initially bare tetragonal SrTiO3(001), TiO2-ended, after adsorbing 0.8 HF per nm², 1.21 nm² cell / r2SCAN+rVV10 (remark: from a provisional projection) / mean ICOHP per F-Ti bond, added F with 1 Ti neighbors -6.08 eV / avg. F-Ti bond order from ICOBI, added F on 1 Ti 0.88